First-principles data

Calculations on LuScAs2O8 (I-4) with DFT-PBEsol yield a hole effective mass (harmonic mean over directions) of 1.600 m_e, a Voigt–Reuss–Hill shear modulus of 76.93 GPa, a modulus of elasticity (Hill average) of 200.4 GPa, a maximum zone-centre phonon frequency ω_max of the modelled cell of 786.2 cm-1, a mixing energy relative to LuAsO4 and ScAsO4 in the I41/a structure of 7.621 meV/atom and a νH of 0.302.
Calculations on monoclinic NaY2AgSe4 (P2/m) (pressurized to 3 GPa) with DFT-r2SCAN (remark: without LO-TO splitting) yield an ω_max(Γ) of 229 cm-1.
Calculations on rhombohedral TeS2 (tellurium disulfide) (R-3m) with r²SCAN+D3(BJ) yield a volume of 25 Å³ per atom.
Calculations on KCN (Cc) with PET-OMat-S (machine-learned potential) yield a volume of 24 Å³ per atom.
Calculations on TiIrAl5 (P4/mmm) with PET-OMat-S (machine-learned potential) yield a bulk modulus of 121 GPa.
Calculations on Ba2AuO4 (I4/mmm) with SevenNet-l3i5 (machine-learned potential) yield a second-order elastic constant C44 of 33.72 GPa, a νH of 0.314, a longitudinal wave speed cL in a polycrystal of 4.440 km s⁻¹, a transverse elastic wave velocity in the polycrystal of 2.314 km s⁻¹ and a Debye temperature ΘD from the average sound velocity of 298.7 K.
Calculations on orthorhombic ordered SnSe0.5Te0.5 (Pmmn) with TASK yield an average DOS within approximately ±0.2 eV of the Fermi level of 0.067 states/eV per atom.
With DFT-r2SCAN, we obtain for orthorhombic Sc3Ir3Co3Al2In (Imm2) a density of 9.998 g cm⁻³, an average distance from each atom to its closest neighbor of 2.624 Å, an a of 4.356 Å, a b lattice parameter of 13.06 Å, a lattice parameter c of 6.173 Å and an average bond length from Al to its 8 closest atoms of 2.637 Å.
With SevenNet-l3i5 (machine-learned potential), we obtain for RbNbSe3 (Cmc21) (-1% biaxial strain in the (001) plane) a strain energy of 0.481 meV/atom and a mean in-plane stress (negative in compression) of -0.249 GPa.
Calculations on trigonal Pd2CuSn2 (P-3m1) (fixed Pd2AgSn2 cell) with DFT-HSE06 yield a computed bandgap energy of 0.0 eV.
Calculations on Ag8Al (I4/mmm) (-1.5% biaxial strain in the (110) plane) with DFT-PBEsol yield a volume of 16 Å³ per atom.
Calculations on cubic calcium metasilicate perovskite (+1.5% (110) biaxial strain) with DFT (LDA) yield an εs of 23. In experiments on unstrained CaSiO3 (wollastonite, P-1), the static permittivity is 6.17 (293 K).
With DFT-HSE06, we obtain for Ca2ZnTe3 (P6322) a volume of 30 Å³ per atom.
Calculations on trigonal Li2SiF6 (lithium hexafluorosilicate) (P-31m) with DFT-PBEsol yield a formation enthalpy of -3.1 eV per atom. Experimentally, Li2SiF6 (P321) has a formation enthalpy of -688.9 kcal/mol (298 K).
Calculations on rhombohedral YAuSe2 (R-3m) with DFT-PBEsol (remark: without LO-TO splitting) yield an ω_max(Γ) of 259 cm-1.
With DFT-r2SCAN, we obtain for Hg5ZnS2Te4 (P3m1) a formation enthalpy of -0.3 eV per atom.